| Compound | Symmetry | System | measured | Method | Result |
|---|---|---|---|---|---|
| TiSi | Pm-3m | 1.5 GPa | - | DFT-PBEsol | DOS near EF (about ±0.2 eV) 1.515 states/eV per atom; Fermi velocity averaged over the Fermi surface 2.603 10⁵ m/s |
| AgZr2 | I4/mmm | - | - | DFT-PBEsol | DOS near EF (about ±0.2 eV) 0.643 states/eV per atom; Fermi velocity averaged over the Fermi surface 4.179 10⁵ m/s |
| TaSiC2 | P63mc | - | - | rSCAN | DOS near EF (about ±0.2 eV) 0.317 states/eV per atom |
| B20 MnSi | P213 | - | ordered moment 0.4 μB (B20, for Mn, approximate, helical ordered state) | DFT-r2SCAN | DOS near EF (about ±0.2 eV) 0.394 states/eV per atom; spin polarization ratio near the Fermi energy -6.13 %; maximum spin magnetic moment on a single atom 2.157 Bohr magnetons |
| MnRhNiSn | F-43m | - | - | DFT-PBEsol | DOS near EF (about ±0.2 eV) 0.737 states/eV per atom; Fermi velocity averaged over the Fermi surface 4.068 10⁵ m/s; spin polarization ratio near the Fermi energy -31.37 %; maximum spin magnetic moment on a single atom 3.585 Bohr magnetons |
| WNbSe2Te2 | P3m1 | - | - | optB88-vdW | DOS near EF (about ±0.2 eV) 0.564 states/eV per atom |
| SrVSb2 | I4/mmm | ε_biax = -0.5% in the (110) plane | - | DFT-PBEsol | DOS near EF (about ±0.2 eV) 0.684 states/eV per atom; maximum spin magnetic moment on a single atom 1.256 Bohr magnetons; strain energy Es 0.266 meV/atom; half-trace of the in-plane stress tensor (compression negative) -0.453 GPa |
| rutile WO2 | P42/mnm | ε_biax = +0.8% in the (001) plane | - | DFT-PBE | DOS near EF (about ±0.2 eV) 0.300 states/eV per atom; strain energy Es 2.978 meV/atom; half-trace of the in-plane stress tensor (compression negative) 5.193 GPa |
| B2 RuAl | - | uniaxial strain ε = +1.6% along [001] | - | DFT-PBE | DOS near EF (about ±0.2 eV) 0.812 states/eV per atom; Fermi velocity averaged over the Fermi surface 5.445 10⁵ m/s; strain energy Es 2.438 meV/atom; uniaxial stress (tension positive) 3.530 GPa |
| NaCl-type ScAs | - | - | - | DFT-PBEsol | DOS near EF (about ±0.2 eV) 0.138 states/eV per atom |
| Zr2NbCN2 | Immm | - | - | DFT-PBEsol | DOS near EF (about ±0.2 eV) 0.335 states/eV per atom |
| TaWS2Se2 | P3m1 | -2.4% (0001) biaxial strain, out-of-plane dimension fixed | - | PBE+D3(BJ) | DOS near EF (about ±0.2 eV) 0.441 states/eV per atom; strain energy Es 18.82 meV/atom; half-trace of the in-plane stress tensor (compression negative) -6.638 GPa |
| La2Ni2In | P4/mbm | - | - | DFT-r2SCAN | DOS near EF (about ±0.2 eV) 0.662 states/eV per atom |
| IrO2 | P42/mnm | -2.25% biaxial strain in the (001) plane, other dimensions held | - | DFT-PBE | DOS near EF (about ±0.2 eV) 0.445 states/eV per atom |
| Cd2Mg2S3Te | Pmmm | 2 GPa | - | DFT-r2SCAN | DOS near EF (about ±0.2 eV) 0.055 states/eV per atom |
| Fe2Si | P63/mmc | - | - | LAK | DOS near EF (about ±0.2 eV) 0.691 states/eV per atom; spin polarization ratio near the Fermi energy -62.77 %; maximum spin magnetic moment on a single atom 2.616 Bohr magnetons |